Computed values

Q: What does r2SCAN give for Be on Si's site at the C core of the basal 30° Shockley partial in silicon carbide (P63mc, hexagonal) (4H polytype, Burgers vector 1/3⟨1-100⟩, line along ⟨11-20⟩, glide plane (0001), core structure: glide set, with its core atoms paired along the line, one defect per 12.3 Å of line)?
A: The Be nearest-neighbour distance at the dislocation core (q = -1) is 1.78 angstrom, the Löwdin charge on Be at the dislocation core in charge state -1 is 1.49 e, the Hirshfeld magnetic moment of Be at the dislocation core in charge state -1 is 0.03 Bohr magnetons, the lowest-energy site to core center distance (q = -1) is 1.8 angstrom and the excess Voronoi volume of its most stable site in the clean dislocation core, for charge state -1 is 11.6 %.

Task: estimate the r2SCAN result for interstitial Be at the B core of the 90° Shockley partial in boron arsenide (F-43m, cubic) (Burgers vector 1/6⟨112⟩, line along ⟨110⟩, glide plane (111), core structure: glide set, with the double-period reconstruction, one defect per 13.5 Å of line).
Answer: d_min(Be–X) in bulk, X = any neighboring atom, charge state +2 2.07 angstrom and Löwdin partial charge of Be in the bulk for the +2 charge state 1.60 e